{"compound": "In3Au4Sb3Bi2", "space_group": "Cm", "system": "neutral Sb-on-In antisite (site 1 of 3), 36-atom cell", "method": "PBEsol", "density of states within about 0.4 eV of the Fermi level [states/eV per atom]": 0.391}
{"compound": "Nb2MoRu", "space_group": "P4/mmm, #123", "system": "neutral Ru on the Mo site (Ru_Mo), 32 atoms per supercell", "method": "r2SCAN+SOC", "density of states within about 0.4 eV of the Fermi level [states/eV per atom]": 0.565}
{"compound": "CaRuPb2O6", "space_group": "P21/c, #14", "method": "PBEsol", "density of states within about 0.4 eV of the Fermi level [states/eV per atom]": 0.385, "spin polarisation near the Fermi level [%]": 10.40, "largest spin moment on one atom [μB]": 1.027}
{"compound": "Rh15IrPt20", "space_group": "Cm, #8", "method": "HISS", "density of states within about 0.4 eV of the Fermi level [states/eV per atom]": 1.014}
{"compound": "RuCl2Br", "space_group": "Cc", "system": "neutral Cl vacancy (site 1 of 2), 32-atom cell", "method": "HSE06+D3(BJ)", "density of states within about 0.4 eV of the Fermi level [states/eV per atom]": 0.291}
{"compound": "L12 PtCu3", "system": "Ti-for-Pt substitution (Ti_Pt), substitution level 1/8", "method": "HSE06", "density of states within about 0.4 eV of the Fermi level [states/eV per atom]": 0.275}
{"compound": "ordered AlAs0.5Sb0.5", "space_group": "R-3m, #166", "system": "Te-for-Sb substitution (Te_Sb), substitution level 1/13", "method": "PBEsol", "density of states within about 0.4 eV of the Fermi level [states/eV per atom]": 0.348}
{"compound": "Hf4FeGa", "space_group": "P4/mcc", "method": "TASK", "density of states within about 0.4 eV of the Fermi level [states/eV per atom]": 0.822}
{"compound": "MnCo2CuN", "space_group": "P2/m, #10", "system": "Ag-for-Cu substitution (Ag_Cu), substitution level 1/6", "method": "HSE06", "density of states within about 0.4 eV of the Fermi level [states/eV per atom]": 0.179, "spin polarisation near the Fermi level [%]": -52.99, "net spin moment of the cell [μB]": 43.76, "largest spin moment on one atom [μB]": 3.608}
{"compound": "Sc6Ru5Fe", "space_group": "Immm", "method": "HSE06", "density of states within about 0.4 eV of the Fermi level [states/eV per atom]": 0.433, "spin polarisation near the Fermi level [%]": -5.13, "largest spin moment on one atom [μB]": 3.061}
{"compound": "USi3", "space_group": "Pm-3m, #221", "method": "LDA+U+SOC", "density of states within about 0.4 eV of the Fermi level [states/eV per atom]": 0.896}
{"compound": "Ti4MoAl3", "space_group": "Cm, #8", "system": "Si-for-Al substitution (Si_Al) (next to 4 Al, 2 Mo and 6 Ti), substitution level 1/15", "method": "r2SCAN", "density of states within about 0.4 eV of the Fermi level [states/eV per atom]": 0.770}
{"compound": "RuO2", "space_group": "Pa-3, #205", "system": "As-for-Ru substitution (As_Ru), substitution level 1/8", "method": "r2SCAN", "density of states within about 0.4 eV of the Fermi level [states/eV per atom]": 0.560}
{"compound": "ScMnFe4", "space_group": "F-43m, #216", "system": "neutral Mn-site vacancy (V_Mn), 24 atoms per supercell", "method": "HSE06", "density of states within about 0.4 eV of the Fermi level [states/eV per atom]": 0.539, "spin polarisation near the Fermi level [%]": -58.00, "net spin moment of the cell [μB]": 50.84, "largest spin moment on one atom [μB]": 3.962}
{"compound": "ScZrRu2", "space_group": "Fm-3m, #225", "system": "neutral Zr-site vacancy (V_Zr), 32 atoms per supercell", "method": "r2SCAN", "density of states within about 0.4 eV of the Fermi level [states/eV per atom]": 0.640}
{"compound": "FeCo2Ga", "space_group": "Fm-3m", "system": "In substituting for Fe, 1 in 8", "method": "r2SCAN+rVV10", "density of states within about 0.4 eV of the Fermi level [states/eV per atom]": 0.528, "spin polarisation near the Fermi level [%]": -25.61, "net spin moment of the cell [μB]": 37.03, "largest spin moment on one atom [μB]": 2.981}